Task: estimate the transition-state theory on rev-vdW-DF2//r2SCAN+rVV10 result for the reaction [C4H10O2Si]H* + MoCl5 → [C4H10O2Si]MoCl4* + HCl at a full inhibitor layer of butyltrihydroxysilane (bound by Si(nBu)(OH)3 + H* → SiC4H11O2* + H2O; 2.8 per nm²) on a-SiO₂ slab with 4.1 surface OH per nm² (1.45 nm² cell, gas at 10 Pa) (remark: not checked against measurements; an unconfirmed saddle; one patch of a glass that a learned potential made; the separated products may be too high; the slab has a lower form; with estimated vibrations).
Answer: log10 of the net rate per site in s⁻¹, ignoring competing reactions (250 °C) -0.5, log10 of the net rate per site in s⁻¹, ignoring competing reactions (400 °C) -0.5 and log10 of the net rate per site in s⁻¹, ignoring competing reactions (550 °C) -0.5

Q: What does transition-state theory on r2SCAN+rVV10 give for the reaction O-H* + HfCp2Me2 → O-Hf(C5H5)Me2* + CpH (HfCp2Me2 = bis(cyclopentadienyl)dimethylhafnium) at a full inhibitor layer of butanethiol (bound by BuSH + OH* → C4H9S* + H2O; 3.3 per nm²), less one molecule per cell, on a-HfO₂ slab with 6.7 surface OH per nm² (1.19 nm² cell, gas at 10 Pa) (remark: not checked against measurements; one patch of a glass that a learned potential made; with estimated vibrations)?
A: The log10 of the net rate per site in s⁻¹, ignoring competing reactions (150 °C) is -7.8, the log10 of the net rate per site in s⁻¹, ignoring competing reactions (250 °C) is -6.8 and the log10 of the net rate per site in s⁻¹, ignoring competing reactions (350 °C) is -6.1.

Q: What does transition-state theory on rev-vdW-DF2//r2SCAN+rVV10 give for the reaction Ru(cymene)(chd) → C16H21Ru* + H* (by C-H scission; Ru(cymene)(chd) = (1,3-cyclohexadiene)(p-cymene)ruthenium) at a full inhibitor layer of aniline (bound by aniline → C6H6N* + ½ H2; 1.9 per nm²) on bare ruthenium(0001) (1.57 nm² cell, gas at 10 Pa) (remark: not checked against measurements; assumes that the H is carried off; with estimated vibrations)?
A: The log10 of the net rate per site in s⁻¹, ignoring competing reactions (150 °C) is 0.3, the log10 of the net rate per site in s⁻¹, ignoring competing reactions (250 °C) is -0.3 and the log10 of the net rate per site in s⁻¹, ignoring competing reactions (350 °C) is -0.7.

Q: What does transition-state theory on optB88-vdW//r2SCAN+rVV10 give for the reaction MoO2Cl2 → MoO2Cl* + Cl* at a full inhibitor layer of acetylacetone (enol) (bound by Hacac → C5H7O2* + ½ H2; 3.4 per nm²) on pristine (100) surface of TiN (1.78 nm² cell, gas at 10 Pa) (remark: not checked against measurements; the adsorbed precursor is ionized, so this holds only at about one per cell; the product can fall back, so it assumes a further step that takes 1 s; with estimated vibrations)?
A: The log10 of the net rate per site in s⁻¹, ignoring competing reactions (250 °C) is -6.8, the log10 of the net rate per site in s⁻¹, ignoring competing reactions (400 °C) is -8.4 and the log10 of the net rate per site in s⁻¹, ignoring competing reactions (550 °C) is -9.4.

Task: estimate the transition-state theory on optB88-vdW//r2SCAN+rVV10 result for the reaction [C2H3O2]* + WCl5 → Cl* + [C2H3O2]WCl4 at a full inhibitor layer of acetic acid (bound by AcOH + NH2* → C2H3O2* + NH3; 4.3 per nm²), less one molecule per cell, on amorphous Si₃N₄ with 4.3 NH₂ and 4.3 NH per 100 Å² of surface (1.16 nm² cell, gas at 10 Pa) (remark: not checked against measurements; its edge-sharing tetrahedra may be unusually reactive; one patch of a glass that a learned potential made; the slab has a lower form; with estimated vibrations).
Answer: log10 of the net rate per site in s⁻¹, ignoring competing reactions (250 °C) -6.6, log10 of the net rate per site in s⁻¹, ignoring competing reactions (400 °C) -5.4 and log10 of the net rate per site in s⁻¹, ignoring competing reactions (550 °C) -4.6

Task: estimate the transition-state theory on r2SCAN+rVV10 result for the reaction SiCl4 → SiCl3* + Cl* on adsorbate-free Ge(100) with p(2×2) dimer buckling (1.28 nm² cell, gas at 10 Pa) (remark: this method missed its lab check on sticking probabilities; a lower path may exist; the product can fall back, so it assumes a further step that takes 1 s; with estimated vibrations).
Answer: log10 of the net rate per site in s⁻¹, ignoring competing reactions (150 °C) -0.1, log10 of the net rate per site in s⁻¹, ignoring competing reactions (250 °C) 0.2, log10 of the net rate per site in s⁻¹, ignoring competing reactions (350 °C) 0.4 and log10 of the net rate per site in s⁻¹, ignoring competing reactions (450 °C) -0.4

Q: What does transition-state theory on r2SCAN+rVV10 give for the reaction Mo(NtBu)2(NMe2)2 → Mo(NtBu)2(NMe2)* + NMe2* (Mo(NtBu)2(NMe2)2 = bis(tert-butylimido)bis(dimethylamido)molybdenum) at a full inhibitor layer of acetylacetone (enol) (bound by Hacac → C5H7O2* + ½ H2; 2.7 per nm²) on bare tungsten(110) (1.48 nm² cell, gas at 10 Pa) (remark: not checked against measurements; from a constrained structure, not a true saddle; the final products' energy is unknown; with estimated vibrations)?
A: The log10 of the net rate per site in s⁻¹, ignoring competing reactions (150 °C) is -46.1, the log10 of the net rate per site in s⁻¹, ignoring competing reactions (250 °C) is -38.6 and the log10 of the net rate per site in s⁻¹, ignoring competing reactions (350 °C) is -33.4.

Task: estimate the transition-state theory on optB88-vdW//r2SCAN+rVV10 result for the reaction [C3H4F3S]* + MoCl5 → Cl* + [C3H4F3S]MoCl4 at a full inhibitor layer of CF3C2H4SH (bound by CF3C2H4SH + OH* → C3H4SF3* + H2O; 2.7 per nm²), less one molecule per cell, on amorphous Al2O3 with 7.2 OH per nm² (1.11 nm² cell, gas at 10 Pa) (remark: not checked against measurements; from a constrained structure, not a true saddle; one patch of a glass that a learned potential made; the products lie above the transition state; the slab has a lower form; with estimated vibrations).
Answer: log10 of the net rate per site in s⁻¹, ignoring competing reactions (250 °C) 4.1, log10 of the net rate per site in s⁻¹, ignoring competing reactions (400 °C) 4.1 and log10 of the net rate per site in s⁻¹, ignoring competing reactions (550 °C) 4.0

Task: estimate the transition-state theory on rev-vdW-DF2//r2SCAN+rVV10 result for the reaction HfCp(NMe2)3 → C11H22HfN3* + H* (by C-H scission; HfCp(NMe2)3 = (cyclopentadienyl)tris(dimethylamido)hafnium) at a full inhibitor layer of benzotriazole (bound by benzotriazole → C6H4N3* + ½ H2; 4.7 per nm²), less one molecule per cell, on bare Cu(111) (1.48 nm² cell, gas at 10 Pa) (remark: not checked against measurements; a product has no bond to the surface, and might desorb; the inhibitors move aside, over an unknown barrier; with estimated vibrations).
Answer: log10 of the net rate per site in s⁻¹, ignoring competing reactions (150 °C) -22.1, log10 of the net rate per site in s⁻¹, ignoring competing reactions (250 °C) -18.4 and log10 of the net rate per site in s⁻¹, ignoring competing reactions (350 °C) -15.8

Task: estimate the transition-state theory on rev-vdW-DF2//r2SCAN+rVV10 result for the reaction AlMe2(OiPr) → AlMe(OiPr)* + Me* (AlMe2(OiPr) = isopropoxodimethylaluminium) on bare molybdenum(110) (1.12 nm² cell, gas at 10 Pa) (remark: this method missed its lab check on sticking probabilities; a higher saddle may lie on the way).
Answer: log10 of the net rate per site in s⁻¹, ignoring competing reactions (150 °C) 4.4, log10 of the net rate per site in s⁻¹, ignoring competing reactions (250 °C) 4.3, log10 of the net rate per site in s⁻¹, ignoring competing reactions (350 °C) 4.1 and log10 of the net rate per site in s⁻¹, ignoring competing reactions (450 °C) 3.7